Simulation summary

Calculations on the (010) surface plane of MgCdSSe [#8] (8.3 Å thick film) with DFT-HSE06 yield a VBM depth below vacuum of 6.74 eV.
With DFT-r2SCAN, we obtain for the (100) surface plane of Fr₂VOF₅ [#107] (6.3 Å thick film) a VBM depth below vacuum of 7.75 eV.